First-principles data

When orthorhombic Be2 Cs1 H2 P1 in Cmcm, no. 63 is calculated with HSE06, the calculated smallest direct gap is 3.28 eV and the calculated E_gap with SO coupling is 3.25 eV. When ZrSnSe4 in P2/m is calculated with HSE06, the calculated electronic band gap is 0.0 eV. When monoclinic C10H12O3 in P2_1, no. 4 is calculated with r²SCAN+rVV10, the B/G is 2.66, the speed of sound (longitudinal) is 4.15 km/s, the transverse speed of sound is 2.08 km/s, the average sound speed v_avg is 2.33 km/s, the Debye temperature is 341 K and the lower limit of lattice thermal conductivity is 1.1 W/(m·K). We ran r²SCAN on rhombohedral Hf1 Nb2 Ta2 in R-3m, no. 166 and found that its magnitude of CQ(Ta) is 466 MHz, its highest nuclear quadrupole resonance frequency of tantalum is 99.9 MHz, its Vzz at the Nb nucleus is 1.51 ×10²¹ V/m², its niobium electric field gradient (EFG) asymmetry parameter is 0.00, its magnitude of CQ(Nb) is 11.7 MHz and its highest nuclear quadrupole resonance frequency of niobium is 1.94 MHz. We ran r²SCAN on SrAlSi5O2N7 in P1 and found that its formation energy is -1.7 eV atom⁻¹. We ran r²SCAN on rhombohedral La1 Ni9 Y2 in R-3m, no. 166 and found that its average net Bader charge per La atom is 1.37 e, its average net Bader charge per Y atom is 1.53 e and its average net Bader charge per Ni atom is -0.49 e. When hexagonal Ni2 Sb1 Zr1 in P6_3/mmc, no. 194 is calculated with r²SCAN, the unscreened Drude plasma frequency ħω_p is 3.15 eV, the lowest principal unscreened plasma frequency is 1.86 eV, the solar absorptance αs (opaque) is 50 %, the VLT (10 nm film) is 26 % and the ⟨ε2^inter⟩ (800–2500 nm) is 21. We ran r²SCAN+rVV10 shifted to the HSE06 gap on orthorhombic Cl5 P1 Sr4 in Immm, no. 71 and found that its n(0) is 1.90, its high-frequency dielectric constant is 3.60, its n(589 nm) is 1.99, its long-wavelength birefringence is 0.047, its birefringence Δn at 589 nm is 0.096 and its E_onset (direct absorption, α = 1/μm) is 2.71 eV. We ran r²SCAN on rhombohedral Ag3 Cd3 Y2 in R3m, no. 160 and found that its real part ε1 of the complex permittivity for 633 nm light is -7.2 and its Im(ε) at 633 nm is 9.0. When monoclinic C13H12N4O2 in P2_1/m, no. 11 is calculated with r²SCAN+rVV10 shifted to the HSE06 gap, the calculated absorption edge offset above Eg is 0.00 eV, the E_onset (direct absorption, α = 10/μm) is 3.06 eV, the α_dir(589 nm) is 0.00 per μm and the η_max of an ideal 0.5 μm thick solar cell (direct transitions only) is 14.0 %. When AgSc2Se4 in Fd-3m is calculated with r²SCAN+rVV10, the C11 is 73.1 GPa, the C12 is 60.3 GPa and the C44 is 16.4 GPa. When tetragonal Al8 Mn4 Tm1 in I4/mmm, no. 139 is calculated with r²SCAN, the highest spin magnetic moment μ_spin in any atom-centred sphere with 4f moments left out is 2.69 Bohr magnetons and the energy of the lowest competing magnetic order relative to the lowest altermagnetic order is -74 meV per magnetic atom. When tetragonal Co1 Ga3 in P4_2/mnm, no. 136 is calculated with r²SCAN, the N_3d(EF) of Co in states/(eV·Co atom) is 0.38, the N_4s(EF) of Ga in states/(eV·Ga atom) is 0.021 and the N_4p(EF) of Ga in states/(eV·Ga atom) is 0.11. We ran r²SCAN on cubic F6 Pu1 Sc1 in Fm-3m, no. 225 and found that its energy offset ΔE to the next same-spin valence band is 0.23 eV. When tetragonal Ag1 In3 Pd4 Sr2 in P-4m2, no. 115 is calculated with r²SCAN, the small-sphere absorption in water over the 400–700 nm range is 34 μm²/μm³ and the small-sphere absorption in water over the 700–1350 nm range is 4.4 μm²/μm³. We ran r²SCAN on hexagonal Al1 Ca1 Ge1 in P-6m2, no. 187 and found that its small-sphere absorption in water over the 400–700 nm range is 13 μm²/μm³ and its small-sphere absorption in water over the 700–1350 nm range is 4.5 μm²/μm³.